electron-induced heterolytic cleavage ZrCl(NH2)2 → Zr(NH2)2⁺ + Cl⁻ in the gas phase; B2GP-PLYP-D3(BJ)//ωB97X-D3(BJ) (remark: not checked against measurements); thermochemical threshold energy at 0 K: 7.96 eV
NTa2 [P-3m1, No. 164], relaxed using the r2SCAN functional; PBEsol + Boltzmann transport with a constant mean free path (remark: the same calculation in r2SCAN missed its lab check); apparent carrier density from the size of the mean Hall coefficient at 295 K: 7.94 ×10²² cm⁻³; Hall mobility at 295 K per nm of mean free path: 0.797 cm²/(V s)
fluorine-passivated α-Al2O3(0001) with 15.3 fluorine atoms per nm², reaction Al* + 3 F* + 2 HNMe2(g) → Al vacancy + AlF(NMe2)2(g) + 2 HF(g) at a top Al atom (originally bonded to 3 O and 3 F), surface unit cell of 1.37 nm²; rev-vdW-DF2//r2SCAN+rVV10 (remark: r2SCAN+rVV10 missed its lab check on which materials etch); overall reaction energy per atom removed: 5.92 eV
neutral Mg atom interacting with a neutral Si atom in vacuum, lowest state found, positive when the dipole vector (− to +) points toward Si; scalar-relativistic r2SCAN; dipole moment (0.8 Å apart): -1.22 D; dipole moment (0.9 Å apart): -1.33 D; dipole moment (1 Å apart): -1.42 D; dipole moment (1.1 Å apart): -1.51 D; dipole moment (1.2 Å apart): -1.66 D; dipole moment (1.3 Å apart): -1.88 D
layer of CH3C adsorbed on the scandium/silicon-terminated (010) facet of ScSi (indexed with c < a < b), 1.16 nm² surface supercell; rev-vdW-DF2 (remark: not checked against measurements); mean formation energy per adsorbate (0.9 per nm², against CH4(g) and H2(g)): 1.96 eV; mean formation energy per adsorbate (1.7 per nm², against CH4(g) and H2(g)): 1.86 eV; mean formation energy per adsorbate (2.6 per nm², against CH4(g) and H2(g)): 1.92 eV; mean formation energy per adsorbate (3.4 per nm², against CH4(g) and H2(g)): 1.90 eV; mean formation energy per adsorbate (4.3 per nm², against CH4(g) and H2(g)): 1.90 eV; mean formation energy per adsorbate (5.2 per nm², against CH4(g) and H2(g)): 1.92 eV
amorphous ternary oxide containing indium and zinc in a mole ratio of 1 to 3, In atom (bonded to 6 O at 2.10 to 2.57 Å), pristine structure from quench run 1; HSE06 on r2SCAN geometries (remark: such values missed their lab check, which had only other elements; a learned potential made the glass); quadrupole coupling C_Q of ¹¹⁵In: 256 MHz
fluorine substituting for oxygen in amorphous indium gallium zinc oxide (In:Ga:Zn = 1:4:1), O position with first-shell Ga at 1.80, 1.81, 2.03 Å in the undefected host, EF at the CB minimum, (1/2)F2 and (1/2)O2 as energy references; r2SCAN (remark: a learned potential made the glass; not checked against measurements; one site in one model; the ion has left its site, so it's more like an interstitial near a neutral vacancy); formation energy (charge -1): 0.46 eV
ZnInGaO4 [R3m], Pt on Zn's site, ordered model, charge +2, 2 unpaired electrons, no free-carrier scattering, averaged over directions; HSE06 (partly with r2SCAN force constants) + T-matrix and Boltzmann transport (remark: the same calculation in r2SCAN missed its lab check on dopants that give free carriers; the defect's scattering is probably a little low; leaves out scattering by the defect's spin or reorientation; the real, disordered material conducts heat much less well); threshold defect concentration (lowering the lattice thermal conductivity at 300 K by 10%): 9.2e+18 cm⁻³; threshold defect concentration (lowering the lattice thermal conductivity at 300 K by 50%): 2e+20 cm⁻³
wurtzite GaN [P63mc, No. 186], N interstitial (N_{i}), μ_tot(q = +2) = 1 μB, μ_tot(q = +1) = 2 μB; r2SCAN (remark: one charge would lose its carrier to a band; from an extrapolated curve; such barriers missed their lab check, and real ones can be far lower); Marcus capture barrier (electron capture at charge +2): 1.00 eV; Marcus capture barrier (hole capture at charge +1): 0.28 eV
amorphous Si3N4 with 4.3 NH2 and 4.3 NH per nm², C atom (in C4F5; bonded to F and C, and to N of the surface) of reacted hexafluorobutadiene (split into C4F5 (on N) and F (on Si)), coverage 0.86 per nm²; PBEsol ΔSCF on r2SCAN+rVV10 geometries (remark: its lab check passed, but had no case like this; one small patch, and a learned potential made the glass; the surface is metastable, as it has a lower form; other products may be lower); core-level C 1s binding energy (from the vacuum level of the adsorbate-free surface, calibrated to one measured line): 291.97 eV
the reaction Ni(tmeda)Cl2* → Ni(CH3N(CH3)CH2CHN(CH3)CH3)Cl2* + H* on Ni-terminated δ-Ni2Si(100) (axes b < a < c), tmeda: tetramethylethylenediamine; rev-vdW-DF2 (remark: this method missed its lab check); activation barrier from the adsorbed reactant: 0.75 eV; energy of the transition state relative to the gas-phase reactant: -1.85 eV
ferroelectric orthorhombic HfO2, defect pair of an O interstitial and an O interstitial (O_{i}–O_{i}), global-minimum configuration found for each charge state; HSE06 (remark: not checked against measurements); relaxation volume (charge -2, Fermi level at the valence band top): 14.3 Å³; relaxation volume (charge -2, Fermi level at the conduction band bottom): 11.4 Å³; slope of the formation energy with tensile biaxial strain in the (001) plane (charge -2, Fermi level at the valence band top): -70 meV/%; slope of the formation energy with tensile strain under uniaxial stress along [100] (charge -2, Fermi level at the valence band top): 19 meV/%
gas-phase reaction Si5H12 + HF → Si(SiH3)3F + SiH4; CCSD(T)//PBE0-D3(BJ) (remark: not checked against measurements; the barrier from the reactants' complex may be much higher); activation enthalpy at 298 K (one step, from separated reactants): 178.8 kJ/mol
neutral Ar atom interacting with a neutral Nb atom in vacuum, most stable electronic state found within the spin-unrestricted approach; scalar-relativistic r2SCAN; net number of unpaired spins (1.2 Å apart): 5; net number of unpaired spins (1.3 Å apart): 3; net number of unpaired spins (1.4 Å apart): 5; net number of unpaired spins (1.5 Å apart): 5; net number of unpaired spins (1.6 Å apart): 5; net number of unpaired spins (1.8 Å apart): 5
diamond cubic Si [Fd-3m, No. 227], interstitial Cu (Cu_{i}), defect charge +1, conc. 1E20 cm-3, temp. 300 K, relaxation-time approx., w/o free-carrier scattering; HSE06 (partly with r2SCAN force constants) + T-matrix and Boltzmann transport (remark: the same calculation in r2SCAN missed its lab check on dopants that give free carriers); phonon frequency (below which 50% of the heat is carried): 2.7 THz; phonon mean free path (below which 50% of the heat is carried): 340 nm
the gas-phase ion-pair formation e⁻ + Mo(NtBu)(NH2)2 → Mo(NH2)2⁻ + NtBu⁺ (rearranged) + e⁻; PBE0-D3(BJ)//ωB97X-D3(BJ) (remark: not checked against measurements; the double hybrid and the other functionals disagree; a ground state's spin is unsure); thermochemical threshold energy at 0 K: 9.82 eV
Al [Fm-3m], free-standing 0.69 nm thick (111) film, 3 atomic layers, with 7.3 O atoms/nm² adsorbed in an ordered layer on the top face; PBEsol on rescaled r2SCAN geometries (remark: this method missed its lab check on elements' work functions); work function (mean of the top and bottom faces): 4.13 eV
homogeneous gas-phase protolytic reaction between Ni(CH2CHCH2)2 and N2H4 producing Ni(CH2CHCH2)(NH2NH) and CH3CHCH2; ωB97M-V//ωB97X-D3(BJ); Eckart tunneling factor at the highest transition state (100 °C): 2.9; Eckart tunneling factor at the highest transition state (200 °C): 1.9; Eckart tunneling factor at the highest transition state (300 °C): 1.5; Eckart tunneling factor at the highest transition state (400 °C): 1.4
bcc V(110)/fcc Rh(111) interface, bottom-up layer order, up to 2.5% applied strain, close-packed rows parallel; PBEsol + Landauer transport (remark: the same calculation in r2SCAN missed its lab check; an idealized interface; its magnetic state is unsure); specific resistance: 0.652 fΩ m²; mean electron reflection probability (incident from the lower V): 57.8 %; mean electron reflection probability (incident from the upper Rh): 59.2 %; Landauer conductance per area: 0.8967 ×10¹⁵ S/m²
gas-phase dissociation MgMe(OH)⁻ → Mg(OH) + CH3⁻; ωB97M-V//ωB97X-D3(BJ) (remark: not checked against measurements); dissociation energy at 0 K: 2.85 eV
clean Ru(0001) surface, reaction Ru(tmm)(CO)3 → C7H5O3Ru* + H* (by C-H scission; Ru(tmm)(CO)3 = tricarbonyl(trimethylenemethane)ruthenium) at a full inhibitor layer of pentanenitrile (bound by BuCN → C5H8N* + ½ H2; 2.5 per nm²), less one molecule per cell,, 1.57 nm² surface unit cell; r2SCAN+rVV10; Bader charge of the reacting Ru atom at the transition state: 0.11 e; Bader charge of the reacting C atom at the transition state: -0.30 e; Bader charge of the reacting H atom at the transition state: -0.04 e
gaseous GeH2I, name: iodogermyl radical; PBE0-D3(BJ)//ωB97X-D3(BJ) (remark: not checked against measurements); vertical ionization energy: 8.45 eV; adiabatic ionization energy: 7.72 eV; adiabatic electron affinity: 2.45 eV
low-cristobalite SiO2 (101) facet terminated by single silanols at 4.9/nm², C atom (bonded to H and 2 C; one of 3 alike) of intact adsorbed MgCp2, surface concentration Γ = 0.61 nm⁻²; r2SCAN+rVV10 (remark: partly dissociated, with a bond stretched by over 18%); bond length C-H: 1.08 Å; bond length C-C: 1.41 Å; height above the adsorbate-free surface's top heavy atom: 2.4 Å
nitrogen substituting for oxygen in amorphous indium gallium zinc oxide (In:Ga:Zn = 1:1:4), O site, d(Zn–O) = 1.90, 1.91 Å and d(In–O) = 2.07 Å in the defect-free cell; HSE06 (remark: a learned potential made the glass; not checked against measurements, and a related check on crystals missed; a single hole may be bound too weakly; one site in one model; may include the glass's own relaxation; includes a lasting rearrangement of the glass); effective correlation energy U: 0.50 eV
gas-phase oxidative-addition pathway from Pt(CH3)2 + CH3OH to PtH(CH3O)(CH3)2; transition-state theory with Eckart tunneling on ωB97M-V//ωB97X-D3(BJ) (remark: this method missed its lab check on rates; may be far slower at low pressure); log10 of the reaction probability per collision (100 °C, high-pressure limit): -15.0; log10 of the reaction probability per collision (200 °C, high-pressure limit): -12.9; log10 of the reaction probability per collision (300 °C, high-pressure limit): -11.5; log10 of the reaction probability per collision (400 °C, high-pressure limit): -10.5
Al3Ti [I4/mmm, No. 139], Pt impurity, chemical-potential range limited by precipitation of the pure elements or by vacancies forming spontaneously, without other compounds as competing phases; PBEsol on r2SCAN geometries (remark: the same calculation in r2SCAN missed its lab check; this route is in doubt); equilibrium activation energy of diffusion by Al vacancies, from its most stable site (Ti-rich): 3.11 eV; equilibrium activation energy of diffusion by Al vacancies, from its most stable site (Al-rich): 4.30 eV
the gas-phase dissociative electron attachment e⁻ + TiO(OH) → Ti(OH)⁻ + O; B2GP-PLYP-D3(BJ)//ωB97X-D3(BJ) (remark: not checked against measurements); thermochemical threshold energy at 0 K: 6.32 eV
polar orthorhombic (Pca21) HfO2 with Ba on 3.12% of the cation sites and compensating vacancies on 1.56% of the O sites, (111) film at +3% biaxial strain, one quasi-random Hf31BaO63 cell; r2SCAN+rVV10; effective coordination number of Ba: 7.0; mean bond length of Ba: 2.613 Å; effective coordination number of Hf: 6.4; mean bond length of Hf: 2.135 Å; effective coordination number of O: 3.2; mean bond length of O: 2.137 Å
clean W(110) surface, Mo atom (in Cl2Mo; bonded to 2 Cl, and to 4 W of the surface) of reacted MoCl5 (split into Cl2Mo (on W) and 3 × Cl (on W)), surface concentration Γ = 0.88 nm⁻²; PBEsol ΔSCF on r2SCAN+rVV10 geometries (remark: not checked against measurements; other products may be lower; less sure for a transition metal in a compound); core-level Mo 3d5/2 binding-energy shift (relative to Mo bonded to 6 C in gaseous hexacarbonylmolybdenum, after adding the adsorbate-free surface's work function): -2.33 eV
breakup of free Mo(CO)5(OH2)⁺ into the CO⁺ fragment ion and its neutral partner Mo(CO)4(OH2); ωB97M-V//ωB97X-D3(BJ) (remark: not checked against measurements; far from the other functionals); dissociation energy at 0 K: 8.42 eV
one Ir atom on free-standing monolayer 1H-WSe2 with O in place of one Se of the upper face; rev-vdW-DF2 on r2SCAN+rVV10 geometries (remark: not checked against measurements; the saddle is unconfirmed); barrier to pass through the sheet from its deepest site: 2.04 eV
model native oxide of Cu: Cu2O(100), bridging OH coverage 5.6 per nm², reaction Mo(NtBu)2(NMe2)2 → Mo(NtBu)2(NMe2)* + NMe2* (with further changes of bonds; Mo(NtBu)2(NMe2)2 = bis(tert-butylimido)bis(dimethylamido)molybdenum), surface cell area 1.43 nm², p = 10 Pa; transition-state theory on rev-vdW-DF2//r2SCAN+rVV10 (remark: this method missed its lab check on sticking probabilities; a lower path may exist; with estimated vibrations); log10 of the rate constant of the reaction from the adsorbed state in s⁻¹ (250 °C): 0.6